Computed values

Calculations on thiophene adsorbed on amorphous SiO2 with 4.1 F per nm² (molecularly adsorbed at 0.69 per nm²) with HSE06-D3//r²SCAN+rVV10 (remark: not checked against measurements; one small patch, and a learned potential made the glass; the surface is metastable, as it has a lower form) yield an E_ad (negative values indicate attraction to the surface) of -0.62 eV.